First-principles data

Within BEEF-vdW, on RPBE's structures, the (011) surface of CaAg2 in Imma (remark: relaxed again to a volume 8% larger than its try's) is found to have a BEEF-vdW oxygen adsorption energy E_ads of -1.20 eV, an adsorption energy ΔE_ads of OOH calculated with the BEEF-vdW functional of 1.43 eV and an oxygen adsorption energy minus OOH adsorption energy calculated with the BEEF-vdW functional of -2.63 eV.
Within BEEF-vdW, on RPBE's structures, the (100) surface plane of rock-salt zirconium(IV) carbide (slab: large) is found to have a BEEF-vdW oxygen adsorption energy E_ads of -0.34 eV, an adsorption energy ΔE_ads of OH calculated with the BEEF-vdW functional of -0.09 eV and an oxygen adsorption energy minus OH adsorption energy calculated with the BEEF-vdW functional of -0.25 eV.